r²SCAN gives Mo substituting for Ni at the (110) antiphase boundary in AlNi (Pm3̄m) (fault vector 1/2[11̄1], slid laterally off the ideal configuration) (remark: not checked against measurements) a ΔE_seg (site adjacent to the fault plane, nearest position, negative = segregation favored) of -0.056 eV. r²SCAN-D4//ωB97X-D3(BJ) predicts that gaseous Ru(C2H4)(CO)2 (name: dicarbonyl(ethylene)ruthenium) has a relative electronic energy of the triplet (singlet = 0) of 0.48 eV. rev-vdW-DF2 gives CH₃CH₂CH₂* dissociation to CH₃CH₂CH* and H* on C54-phase TiSi₂(131) with mixed Si/Ti termination (indexed with a < b < c) (remark: this method missed its lab check) an intrinsic activation energy of the surface step, from the adsorbed reactant of 0.75 eV. optB88-vdW//rev-vdW-DF2 gives SiH₃F adsorbate on Si-terminated RhSi(011) with the MnP structure (lattice axes b < a < c) (remark: the same calculation in rev-vdW-DF2 missed its lab check on binding energies; some starts fell apart, so it may be short-lived) a free energy of adsorption with harmonic vibrational contributions at 200 °C and 10 Pa of 0.62 eV, a free energy of adsorption with harmonic vibrational contributions at 300 °C and 10 Pa of 0.87 eV and a free energy of adsorption with harmonic vibrational contributions at 400 °C and 10 Pa of 1.12 eV. As measured, Zr (β (bcc), Im-3m) has a vacancy formation energy of 1.75 eV. r²SCAN predicts that V_Zr× in Zr (P6₃/mmc) (remark: not checked against measurements) has an E_f of 2.30 eV. transition-state theory on ωB97M-V//r²SCAN+rVV10 predicts that the reaction O-Mg(C5H5)* + NH3 → O-Mg(NH2)* + CpH (co-reactant's ligand exchange; following O-H* + MgCp2 → O-Mg(C5H5)* + CpH; the grafted Mg is bonded to one O and one OH of the surface) on α-cristobalite SiO2(101) with 4.9 single silanols per nm² (1.63 nm² cell) (remark: r2SCAN+rVV10 missed its lab check on barriers) has a log rate (base 10, s⁻¹ per free site) with the gas at 1 Torr as the initial state, at 200 °C of -3.3, a log rate (base 10, s⁻¹ per free site) with the gas at 1 Torr as the initial state, at 300 °C of -2.4, a log rate (base 10, s⁻¹ per free site) with the gas at 1 Torr as the initial state, at 400 °C of -1.7, a log10(k/s⁻¹) from the adsorbed state at 100 °C of -7.5, a log10(k/s⁻¹) from the adsorbed state at 200 °C of -3.2 and a log10(k/s⁻¹) from the adsorbed state at 300 °C of -0.4. rev-vdW-DF2 predicts that the reaction MoHCp2* → MoH(Cp)* + (Cp)* on Mo(321) (remark: this method missed its lab check) has an intrinsic activation energy of the surface step, from the adsorbed reactant of 0.21 eV. r²SCAN-D4//ωB97X-D3(BJ) predicts that the RuH(CO)₃ + H⁺ + 2e⁻ channel in the electron ionization of gas-phase RuH₂(CO)₃ (remark: not checked against measurements) has an Eth (thermochemical, 0 K) of 16.52 eV.